{"formula": "VCr2Mn", "sg": "F-43m", "case": "(110) surface, 6.0 Å film", "xc": "r2SCAN meta-GGA", "remark": "doubtful: the run may have ended in a false, metastable or unconverged electronic or spin state", "electronic DOS in a window of about ±0.2 eV centered on the Fermi energy [states/eV per atom]": 0.859, "spin polarization P close to the Fermi level [%]": 15.96, "maximum atom-resolved spin moment [μB]": 3.724}
{"formula": "MnRhNiGa intermetallic", "sg": "F-43m", "xc": "PBEsol+SOC", "electronic DOS in a window of about ±0.2 eV centered on the Fermi energy [states/eV per atom]": 0.636, "maximum atom-resolved spin moment [μB]": 3.477, "largest single-atom μ_orb (magnitude) [μB]": 0.031}
{"formula": "Ag4Al3", "sg": "Immm", "case": "(100) surface, 4.6 Å film", "xc": "GGA-PBEsol", "remark": "doubtful", "electronic DOS in a window of about ±0.2 eV centered on the Fermi energy [states/eV per atom]": 0.444}
{"formula": "Ti2CrIr intermetallic", "sg": "Fm-3m", "case": "(1 1 0)-oriented surface, 8.6 Å thick film", "xc": "DFT-LDA", "electronic DOS in a window of about ±0.2 eV centered on the Fermi energy [states/eV per atom]": 1.026, "spin polarization P close to the Fermi level [%]": -19.12, "maximum atom-resolved spin moment [μB]": 3.150}
{"formula": "In4GaTe3Se2", "sg": "R3m", "xc": "r2SCAN meta-GGA", "remark": "doubtful", "electronic DOS in a window of about ±0.2 eV centered on the Fermi energy [states/eV per atom]": 0.368}
{"formula": "Zr5NbC5 (zirconium niobium carbide)", "sg": "C2/m", "case": "(1 0 0)-oriented surface, 4.9 Å thick film", "xc": "r2SCAN meta-GGA", "electronic DOS in a window of about ±0.2 eV centered on the Fermi energy [states/eV per atom]": 0.572}
{"formula": "Ni3AgAl4 intermetallic", "sg": "P4/mmm", "case": "(1 1 0)-oriented surface, 6.1 Å thick film", "xc": "r2SCAN meta-GGA", "remark": "doubtful", "electronic DOS in a window of about ±0.2 eV centered on the Fermi energy [states/eV per atom]": 0.419}
{"formula": "ScAgAs2 (scandium silver arsenide)", "case": "film with its surfaces parallel to the (101) planes, thickness t ≈ 11 Å (ordered-cell indices)", "xc": "HSE06 hybrid DFT", "electronic DOS in a window of about ±0.2 eV centered on the Fermi energy [states/eV per atom]": 0.328}